DFT results

1. Sn substituting for Cu at the Σ5 (310)[001] symmetric tilt grain boundary in θ-CuAl2, solute coverage of 2.2 nm⁻²: r2SCAN + Landauer transport (remark: this method missed its lab check on pure metals' clean boundaries; may include another fault beside the boundary; the solute changed the boundary's structure; may not be converged) solute-induced increase in specific grain boundary resistance 0.151 fΩ m², resistance-area product 0.654 fΩ m², 1 − T̄ (T̄ = mean electron transmission probability) 37.7 %, conductance per area from the Landauer formula 0.5761 ×10¹⁵ S/m²
2. H at the Σ9 (114)[1$\bar{1}$0] symmetric tilt boundary in body-centred cubic W, interstitial segregant, 4.69 atoms/nm² of boundary: r2SCAN + Landauer transport (remark: this method missed its lab check on pure metals' clean boundaries; the functionals differ widely on the added resistance; may not be converged) solute-induced increase in specific grain boundary resistance 0.060 fΩ m², resistance-area product 1.38 fΩ m², 1 − T̄ (T̄ = mean electron transmission probability) 54.6 %, conductance per area from the Landauer formula 0.3955 ×10¹⁵ S/m²
3. C solute at the fcc Rh Σ3 (111)[1$\bar{1}$0] STGB (coherent twin), interstitial segregant, 1.33 atoms/nm² of boundary: r2SCAN + Landauer transport (remark: this method missed its lab check on pure metals' clean boundaries; the solute hardly binds there; the solute's site lies off the boundary plane; may not be converged) solute-induced increase in specific grain boundary resistance 0.031 fΩ m², resistance-area product 0.105 fΩ m², 1 − T̄ (T̄ = mean electron transmission probability) 18.8 %, conductance per area from the Landauer formula 1.797 ×10¹⁵ S/m²